First-principles data

| Formula | Space group | Theory | 5d-projected local density of states at the Fermi level per eV per hafnium atom | 4s-projected local density of states at the Fermi level per eV per gallium atom | 4p-projected local density of states at the Fermi level per eV per gallium atom | 3p-projected local density of states at the Fermi level per eV per aluminum atom |
|---|---|---|---|---|---|---|
| orthorhombic Hf2Ga3Al3 | Pmmm, orthorhombic | r²SCAN | 0.66 | 0.094 | 0.23 | 0.19 |